First-principles data

## Lu2Rh3Cd (P-3m1)
r²SCAN results
interband contribution to ε2 at 0.5 eV: 11
interband contribution to ε2 at 0.75 eV: 36
interband contribution to ε2 at 1 eV: 51
interband contribution to ε2 at 1.25 eV: 37
interband contribution to ε2 at 1.5 eV: 28
interband contribution to ε2 at 2 eV: 15

## Pd6Cu5Sn (Cmmm)
r²SCAN results
ħω_p: 4.46 eV
r.m.s. Fermi speed: 6.74 ×10⁵ m/s
ρλ: 18.0 ×10⁻¹⁶ Ω m²
ωp,min: 4.21 eV
max. plasma freq.: 4.80 eV
resistivity–mean free path product along the best axis: 15.5 ×10⁻¹⁶ Ω m²